Compound & Space group & System & Functional & Remark & Result \\
\hline
LuNbSi & P4/nmm & - & LDA & - & atomic volume 18.7 Å³ per atom \\
Zr3O & R-3c & - & rev-vdW-DF2 & - & density of states within about 0.2 eV of the Fermi energy 0.440 states/eV per atom \\
ordered AuCd$_{0.5}$Zn$_{0.5}$ & P4/mmm & - & r2SCAN & without LO-TO splitting & maximum zone-center phonon frequency (no LO-TO splitting) 151 1/cm \\
SrCuSi & I4$_{1}$md & - & r2SCAN & - & density of states within about 0.2 eV of the Fermi energy 0.458 states/eV per atom \\
Cs$_{2}$SrCdBr$_{6}$ & Fm$\bar{3}$m & - & PET-MAD-S 1.6 (machine-learned potential) & - & E$_{f}$ -2.00 eV/atom \\
CsK2OI & P4/mmm & - & r2SCAN+D4 & - & E$_{f}$ -1.45 eV/atom \\
ordered Ga$_{0.8}$Al$_{0.2}$Sb & Imm2 & - & r2SCAN & - & E$_{f}$ -0.24 eV/atom \\
VSi & Pnma & - & r2SCAN & - & density of states within about 0.2 eV of the Fermi energy 0.756 states/eV per atom \\
Sc3Pt2Al & Immm & -3% biaxial strain in the (001) plane & r2SCAN & - & maximum first-shell bond length around aluminum 3.165 Å; ε$_{⊥}$ (normal to the (001) plane) 2.858 % \\
Ti2GaS & R3m & - & r2SCAN & - & density of states within about 0.2 eV of the Fermi energy 0.747 states/eV per atom; mean Fermi velocity ⟨v$_{F}$⟩ 2.639 10⁵ m/s \\
K$_{2}$TlVSe$_{4}$ & I$\bar{4}$2m & - & AK13 & - & calculated minimum direct energy gap 1.898 eV \\
BeHgS2 & R3m & - & PET-OMAD-S (machine-learned potential) & - & atomic volume 19.1 Å³ per atom \\
RbSnInCl$_{6}$ & P312 & - & HSE06 & - & bulk elastic modulus 13 GPa \\
Ca$_{2}$TiPbO$_{6}$ & Fm$\bar{3}$m & - & r2SCAN & - & electron band mass 0.38 mₑ \\
BaCdOSe & P6$_{3}$mc & fixed BaCdOS cell & r2SCAN & - & average nearest-neighbour interatomic distance 2.352 Å; average Se-site bond length (3 nearest neighbors) 2.637 Å \\
MoIrSi & Imma & fixed MoIrAl cell & WC & - & calculated E$_{g}$ 0.00 eV \\